Simulation summary

compound & space group & system & experiment & method & calculated band gap [eV] \\
\hline
Sc$_{2}$Si$_{5}$Sb$_{3}$ & R3m & - & - & r²SCAN+rVV10 & 0.00 \\
Ti$_{2}$Si$_{2}$O$_{7}$ & C2/c & - & - & r²SCAN+U & 2.18 \\
MgSiO3 & Cmme & - & MgSiO3 (enstatite, Pbca): band gap 8.8 eV (300 K, normal-incidence specular reflectance) & DD-RSH-CAM & 9.27 \\
SiP$_{2}$O$_{7}$ & R$\bar{3}$ & - & - & HSE06 hybrid DFT & 8.19 \\
Y$_{2}$Mn$_{2}$O$_{3}$S$_{2}$ & I$\bar{4}$m2 & - & - & HSE06 hybrid DFT & 3.70 \\
La$_{2}$ScSi & I4/mmm & - & - & r2SCAN meta-GGA & 0.00 \\
ZnHfMoO$_{6}$ & P$\bar{1}$ & - & - & r2SCAN meta-GGA & 2.57 \\
Zn$_{3}$(PO$_{4}$)$_{2}$ & Cmce & - & - & HSE06 hybrid DFT & 5.25 \\
Mn$_{12}$As$_{3}$NTe$_{6}$ & Cm & - & - & r²SCAN+rVV10 & 0.87 \\
AcS$_{2}$ & P4/mbm & - & - & r2SCAN meta-GGA & 1.06 \\
MnFeSi$_{5}$ & P$\bar{1}$ & - & - & r2SCAN meta-GGA & 0.00 \\
Ti4Fe3Cu & Im-3m & no spin & - & r2SCAN meta-GGA & 0.00 \\